- subsurface interstitial O under the N-terminated ε-TaN(101̄1) surface, the most weakly bound atom of an adsorbed layer of 4.8 O atoms/nm² (4 per cell), with the others left on the surface, most stable site 2.15 to 4.3 Å deep: r2SCAN+rVV10 on rescaled rev-vdW-DF2 geometries (remark: the same calculation in rev-vdW-DF2 missed its lab check on pure metals) energy relative to O on the surface 1.21 eV
- oxygen interstitial in the subsurface region of Ru(101̄0), the most weakly bound atom of an adsorbed layer of 4.3 O atoms/nm² (3 per cell), with the others left on the surface, most stable site up to 2.15 Å deep: rev-vdW-DF2 (remark: this method missed its lab check on pure metals) energy relative to O on the surface 3.32 eV